First-principles data

compound & symmetry & functional & remark & net magnetization [μB/atom] \\
\hline
neptunium hafnium carbide (NpHf4C5) & I4/mmm & DFT (r2SCAN) & - & 0.0 \\
Tl2TeS2 & Imm2 & r2SCAN+rVV10 & - & 0.0 \\
ScMgAsSe & P4/mmm & HSE06+D3 & - & 0.0 \\
Nd8Ti8O19Se9 & C2/m & DFT (r2SCAN) & 4f moments left out & 0.0 \\
sodium tin iodide (NaSnI3) & Imm2 & r2SCAN+rVV10 & - & 0.0 \\
intermetallic Cs3In4Bi4 & I4/mmm & r2SCAN+rVV10 & - & 0.0 \\
lithium germanide (LiGe) & I4mm & DFT (r2SCAN) & - & 0.0 \\
HfGe2O6 & P-31m & r2SCAN+rVV10 & - & 0.0 \\
CrSnSe2 & Cmcm & r2SCAN+rVV10 & - & 0.0 \\
tantalum disilicide & I4/mmm & DFT (PBE) & - & 0.0 \\
tantalum telluride (Ta2Te) & P4/nmm & r2SCAN+D4 & - & 0.0 \\
lithium orthoniobate & Fmm2 & r2SCAN+rVV10 & - & 0.0 \\